DFT results

Formula & Symmetry & Functional & Remark & Mixing energy relative to VTe$_2$ and VSe$_2$ in the P$\bar{3}$m1 structure [meV/atom] \\
\hline
V$_4$Te$_7$Se & No. 156 & HSE06+D3(BJ) & doubtful: the cell and its end members may not have kept one structure & -13.85 \\